amorphous InGaO_x (In/Ga = 1/1), In atom (with a share of the trapped electrons; neighbours O at 2.15, 2.18, 2.23 and 2.27 Å; nearest metal In at 2.77 Å; 3.96 Å from the defect) at interstitial H (charge -1; as a hydroxyl; nearest metals Ga at 2.4 Å, In at 2.5 Å, In at 2.6 Å, Ga at 2.6 Å and Ga at 2.8 Å) by HSE06 on r2SCAN geometries (remark: such values missed their lab check, which had only other elements; a learned potential made the glass; it may ionize in a larger cell; metals trap two of the electrons, and in HSE06 such forms are almost never as stable as charge +1; includes a lasting rearrangement of the glass) => ¹¹⁵In quadrupolar coupling constant C_Q -273 MHz, asymmetry ηQ of the quadrupole coupling tensor 0.80
amorphous In2O3, In atom (bonded to 6 O; 2.88 Å from the defect) at interstitial H (charge -1; as a hydroxyl; nearest metals In at 2.6 Å, In at 2.7 Å, In at 2.7 Å, In at 2.8 Å and In at 2.9 Å) by LAK on r2SCAN geometries (remark: such values missed their lab check, which had only other elements; a learned potential made the glass; it may ionize in a larger cell; metals trap two of the electrons, and in HSE06 such forms are almost never as stable as charge +1; includes a lasting rearrangement of the glass) => ¹¹⁵In quadrupolar coupling constant C_Q -179 MHz
amorphous InGaO_x (In/Ga = 2/1), In atom (bonded to 6 O at 2.13 to 2.34 Å), melt-quench model no. 5, without defects by r2SCAN (remark: such values missed their lab check, which had only other elements; a learned potential made the glass) => ¹¹⁵In quadrupolar coupling constant C_Q 143 MHz, asymmetry ηQ of the quadrupole coupling tensor 0.33
a-InGaZnO (In:Ga:Zn = 5:1:3), In atom (bonded to 5 O; 2.58 Å from the defect) at interstitial H (charge +1; as a hydroxyl; nearest metals In at 2.6 Å, In at 2.6 Å, In at 2.7 Å, In at 2.7 Å and In at 2.8 Å) by LAK on r2SCAN geometries (remark: such values missed their lab check, which had only other elements; a learned potential made the glass) => ¹¹⁵In quadrupolar coupling constant C_Q 154 MHz
amorphous In-Ga-Zn oxide (In:Ga:Zn = 1:4:1), In atom (bonded to 6 O at 2.12 to 2.34 Å), defect-free, quenched sample 6 by HSE06 on r2SCAN geometries (remark: such values missed their lab check, which had only other elements; a learned potential made the glass; the sign means little, as η is near 1) => ¹¹⁵In quadrupolar coupling constant C_Q 115 MHz
amorphous InZnO_x (In/Zn = 1/2), In atom (bonded to 5 O; 3.28 Å from the defect) at an O vacancy (charge +2; the missing O was bonded to 5 Zn; nearest metals Zn at 2.0 Å, Zn at 2.1 Å, Zn at 2.1 Å, Zn at 2.5 Å and Zn at 2.5 Å) by LAK on r2SCAN geometries (remark: such values missed their lab check, which had only other elements; a learned potential made the glass; includes a lasting rearrangement of the glass) => ¹¹⁵In quadrupolar coupling constant C_Q -173 MHz
a-InGaZnO (In:Ga:Zn = 2:3:1), In atom (with a share of the trapped electrons; neighbours O at 2.14, 2.15, 2.18 and 2.19 Å; nearest metal Ga at 2.68 Å; 1.75 Å from the defect) at an O vacancy (charge 0; the missing O was bonded to 1 In and 2 Ga; nearest metals Ga at 1.6 Å, In at 1.7 Å, Ga at 2.2 Å, Zn at 2.9 Å and In at 3.1 Å) by HSE06 on r2SCAN geometries (remark: such values missed their lab check, which had only other elements; a learned potential made the glass) => ¹¹⁵In quadrupolar coupling constant C_Q 227 MHz, asymmetry ηQ of the quadrupole coupling tensor 0.78
amorphous In-Ga-Zn oxide (In:Ga:Zn = 2:1:3), In atom (bonded to 5 O; to 6 O without the defect; 2.50 Å from the defect) at an O vacancy (charge +2; the missing O was bonded to 3 In and 1 Zn; nearest metals In at 2.2 Å, Zn at 2.4 Å, In at 2.4 Å, In at 2.5 Å and Zn at 2.8 Å) by r2SCAN (remark: such values missed their lab check, which had only other elements; a learned potential made the glass) => ¹¹⁵In quadrupolar coupling constant C_Q 189 MHz, asymmetry ηQ of the quadrupole coupling tensor 0.52
amorphous In-Ga-Zn oxide (In:Ga:Zn = 4:1:1), In atom (bonded to 6 O; 2.59 Å from the defect) at two interstitial H from a split H2 (charge 0; as one H on metal and a hydroxyl; the metals nearest to either H are In at 1.8 Å, In at 2.6 Å, In at 2.6 Å, In at 2.6 Å and In at 2.7 Å) by HSE06 on r2SCAN geometries (remark: such values missed their lab check, which had only other elements; a learned potential made the glass) => ¹¹⁵In quadrupolar coupling constant C_Q -300 MHz
a-InGaZnO (In:Ga:Zn = 1:1:4), In atom (bonded to 6 O at 2.14 to 2.52 Å), melt-quench model no. 6, without defects by HSE06 on r2SCAN geometries (remark: such values missed their lab check, which had only other elements; a learned potential made the glass) => ¹¹⁵In quadrupolar coupling constant C_Q 203 MHz
amorphous InZnO_x (In/Zn = 1/5), In atom (bonded to 5 O and 1 H; to 5 O without the defect; 1.88 Å from the defect) at interstitial H (charge -1; as H on metal; nearest metals Zn at 1.6 Å, In at 1.9 Å, Zn at 2.2 Å, Zn at 3.1 Å and In at 3.2 Å) by LAK on r2SCAN geometries (remark: such values missed their lab check, which had only other elements; a learned potential made the glass; usually not the lowest form at this charge; includes a lasting rearrangement of the glass) => ¹¹⁵In quadrupolar coupling constant C_Q 153 MHz
a-InGaZnO (In:Ga:Zn = 10:1:1), In atom (bonded to 6 O; to 5 O without the defect; 2.72 Å from the defect) at interstitial H (charge -1; as a hydroxyl; nearest metals Ga at 2.4 Å, In at 2.6 Å, In at 2.7 Å, In at 2.7 Å and In at 3.2 Å) by LAK on r2SCAN geometries (remark: such values missed their lab check, which had only other elements; a learned potential made the glass; metals trap two of the electrons, and in HSE06 such forms are almost never as stable as charge +1; includes a lasting rearrangement of the glass) => ¹¹⁵In quadrupolar coupling constant C_Q 182 MHz
amorphous In-Zn oxide (In:Zn = 2:1), In atom (with a share of the trapped electrons; neighbours O at 2.20, 2.22, 2.23 and 2.40 Å; nearest metal In at 2.94 Å; 3.37 Å from the defect) at interstitial H (charge -1; as a hydroxyl; nearest metals In at 2.4 Å, In at 2.7 Å, In at 2.7 Å, In at 3.3 Å and In at 3.4 Å) by LAK on r2SCAN geometries (remark: such values missed their lab check, which had only other elements; a learned potential made the glass; it may ionize in a larger cell; metals trap two of the electrons, and in HSE06 such forms are almost never as stable as charge +1) => ¹¹⁵In quadrupolar coupling constant C_Q 220 MHz, asymmetry ηQ of the quadrupole coupling tensor 0.53
amorphous In-Zn oxide (In:Zn = 1:1), In atom (bonded to 5 O at 2.09 to 2.27 Å), defect-free, quenched sample 5 by HSE06 on r2SCAN geometries (remark: such values missed their lab check, which had only other elements; a learned potential made the glass) => ¹¹⁵In quadrupolar coupling constant C_Q -283 MHz
a-InGaZnO (In:Ga:Zn = 2:1:2), In atom (bonded to 6 O; to 7 O without the defect; 3.44 Å from the defect) at interstitial H (charge -1; as H on metal; nearest metals In at 1.8 Å, In at 2.2 Å, Ga at 2.7 Å, Zn at 2.8 Å and Ga at 2.9 Å) by r2SCAN (remark: such values missed their lab check, which had only other elements; a learned potential made the glass; usually not the lowest form at this charge; the sign means little, as η is near 1) => ¹¹⁵In quadrupolar coupling constant C_Q -96 MHz, asymmetry ηQ of the quadrupole coupling tensor 0.99
amorphous In-Ga-Zn oxide (In:Ga:Zn = 3:1:1), In atom (bonded to 5 O; 3.97 Å from the defect) at an O vacancy with one H 2.2 Å away (charge -1; as H on metal; the missing O was bonded to 2 In and 1 Zn; the metals nearest to the vacant site are In at 1.6 Å, Zn at 1.7 Å, In at 2.4 Å, Ga at 3.3 Å and In at 3.5 Å) by HSE06 on r2SCAN geometries (remark: such values missed their lab check, which had only other elements; a learned potential made the glass; it may ionize in a larger cell; metals trap two of the electrons, and in HSE06 such forms are almost never as stable as charge +1) => ¹¹⁵In quadrupolar coupling constant C_Q 256 MHz
a-InGaZnO (In:Ga:Zn = 3:1:2), In atom (bonded to 6 O; 2.68 Å from the defect) at interstitial H (charge +1; as a hydroxyl; nearest metals Ga at 2.3 Å, In at 2.7 Å, In at 2.7 Å, In at 2.9 Å and In at 2.9 Å) by r2SCAN (remark: such values missed their lab check, which had only other elements; a learned potential made the glass; includes a lasting rearrangement of the glass) => ¹¹⁵In quadrupolar coupling constant C_Q 203 MHz, asymmetry ηQ of the quadrupole coupling tensor 0.47
amorphous InGaO_x (In/Ga = 1/2), In atom (bonded to 5 O at 2.05 to 2.25 Å), melt-quench model no. 4, without defects by HSE06 on r2SCAN geometries (remark: such values missed their lab check, which had only other elements; a learned potential made the glass) => ¹¹⁵In quadrupolar coupling constant C_Q -165 MHz
amorphous InGaO_x (In/Ga = 3/1), In atom (bonded to 5 O at 2.09 to 2.20 Å), melt-quench model no. 8, without defects by r2SCAN (remark: such values missed their lab check, which had only other elements; a learned potential made the glass) => ¹¹⁵In quadrupolar coupling constant C_Q -164 MHz, asymmetry ηQ of the quadrupole coupling tensor 0.73
amorphous InZnO_x (In/Zn = 5/1), In atom (bonded to 6 O at 2.10 to 2.22 Å), melt-quench model no. 3, without defects by HSE06 on r2SCAN geometries (remark: such values missed their lab check, which had only other elements; a learned potential made the glass) => ¹¹⁵In quadrupolar coupling constant C_Q -156 MHz
a-InGaZnO (In:Ga:Zn = 3:2:1), In atom (bonded to 4 O; to 5 O without the defect; 2.33 Å from the defect) at an O vacancy holding one H (charge +1; as H on metal; the missing O was bonded to 1 In, 1 Ga and 1 Zn; nearest metals Ga at 1.8 Å, Zn at 1.9 Å, In at 2.3 Å, Ga at 3.2 Å and Ga at 3.5 Å) by LAK on r2SCAN geometries (remark: such values missed their lab check, which had only other elements; a learned potential made the glass) => ¹¹⁵In quadrupolar coupling constant C_Q -207 MHz
non-crystalline InGaZnO4 formed by cooling at 3 kelvin per picosecond, In atom (bonded to 5 O; 3.26 Å from the defect) at interstitial H (charge -1; as H on metal; nearest metals Zn at 1.6 Å, Ga at 1.7 Å, Zn at 3.0 Å, Ga at 3.2 Å and In at 3.3 Å) by LAK on r2SCAN geometries (remark: such values missed their lab check, which had only other elements; a learned potential made the glass; usually not the lowest form at this charge) => ¹¹⁵In quadrupolar coupling constant C_Q 175 MHz
amorphous In-Ga-Zn oxide (In:Ga:Zn = 1:2:1), In atom (bonded to 5 O; 2.63 Å from the defect) at interstitial H (charge +1; as a hydroxyl; nearest metals In at 2.6 Å, Zn at 2.7 Å, In at 2.8 Å, Zn at 2.9 Å and In at 3.0 Å) by HSE06 on r2SCAN geometries (remark: such values missed their lab check, which had only other elements; a learned potential made the glass; the sign means little, as η is near 1) => ¹¹⁵In quadrupolar coupling constant C_Q 231 MHz